r2SCAN+SOC run on SrMgPt₂Zn (1 0 0) surface [I4̄m2], film 4.2 angstroms in thickness finished: density of states N(E) averaged over approximately E_F ± 0.2 eV = 0.292 states/eV per atom
PBEsol run on Ba₂SrIn₂As₄ [C2/m] finished: average volume per atom = 29.1 Å^3/atom
r2SCAN run on Ti₃MoC₃ (0 0 1) surface [Cmcm], film 10.7 angstroms in thickness finished: density of states N(E) averaged over approximately E_F ± 0.2 eV = 0.304 states/eV per atom
PBEsol run on FeSi-type osmium monosilicide (remark: doubtful: two programs disagree under PBEsol) finished: extinction coefficient κ (λ = 589 nm) = 1.923, refractive index n (λ = 193 nm) = 3.360
GAM run on ordered Rb₁.₅Na₀.₅WO₄ [P3̄m1] finished: theoretical largest energy gap near the Fermi level = 4.881 eV, theoretical occupied-unoccupied gap = 4.881 eV
MACE-MPA-0 (machine-learned potential) run on La₂PtNi₄Sb₃ [C222], tin substituting for antimony (SnSb) (5-fold site), substituted fraction x = 1/9 finished: substitutional energy = 0.57 eV
r2SCAN run on Ga2SiS [I-42d], Ge substituting for Ga, 1 in 20 finished: substitutional energy = 1.48 eV
r2SCAN+rVV10 run on Zr₂TaSe₆ [R3̄] (remark: doubtful: it includes the strain energy of another functional's geometry) finished: ΔE_f = -1.32 eV atom⁻¹
HSE06 run on K₂MnH₆ (1 1 0) surface [Fm3̄m], film 5.7 angstroms in thickness finished: surface energy = 0.19 J/m²
PBEsol run on MgMnGe (1 0 0) surface [P4/nmm], film 9.6 angstroms in thickness finished: average nearest-neighbor distance = 2.532 Å, film thickness (nucleus to nucleus) = 7.922 Å, smallest interatomic separation = 2.396 Å
LDA run on ZrVSnSe₆ [Cm] finished: net magnetization = 0.10 μB per atom
PET-OMat-S (machine-learned potential) run on Ti2CoIn [C2/m], (100) surface, 12.3 Å film finished: surface energy = 1.49 J/m²
r2SCAN+D3(BJ) run on CdAt₂ [R3̄m] finished: theoretical direct gap E_g,dir = 2.041 eV
r2SCAN run on SrMgAlSn₂ [I4̄m2] finished: density of states N(E) averaged over approximately E_F ± 0.4 eV = 0.346 states/eV per atom
r2SCAN run on copper(I) tetracyanoborate [P4̄3m], gallium substituting for boron (GaB), substituted fraction x = 1/4 finished: a = 5.486 Å, avg. dopant–NN distance (4 neighbors) = 1.943 Å, ΔV_atom/V_atom = 5.642 %
PBEsol run on ordered Hf₀.₅Ti₀.₅TaO₄ [Cm], neutral oxygen monovacancy (VO) (site 7 of 8), 36-atom cell, chemical potentials of the pure elements finished: E_form = 6.08 eV
PET-OMAD-S (machine-learned potential) run on CaLaPt₄In₂ (112̄0) surface [P6̄m2], film 4.6 angstroms in thickness finished: surface energy = 0.96 J/m²
HISS run on BaV₂F₁₂ [P1], sheet, 1-layer-thick film finished: theoretical band gap = 5.83 eV
r2SCAN run on Nb₂MoGe₆ (0 0 1) surface [C222], film 13.4 angstroms in thickness finished: average nearest-neighbor distance = 2.579 Å, film thickness (nucleus to nucleus) = 11.49 Å, smallest interatomic separation = 2.546 Å
HSE06 run on Pt₁₃Ag₃ [Amm2], neutral platinum monovacancy (VPt) (site 6 of 7), 32-atom supercell, Pt-rich conditions (remark: doubtful: it includes the strain energy of another functional's geometry) finished: E_form = 1.08 eV
HISS run on Ta₂WVS₈ [Pmm2] finished: highest spin moment of any atom = 1.722 μ_B
r2SCAN run on CaBiTe₂Br [C2/m] finished: m_h* (harmonic average over directions) = 1.761 m_0
DD-r2SCANH run on CaGeO3 wollastonite [P-1] finished: theoretical largest energy gap near the Fermi level = 7.346 eV, theoretical occupied-unoccupied gap = 7.346 eV
r2SCAN run on Rb6Tl3As2P [C2] finished: compression modulus = 16 GPa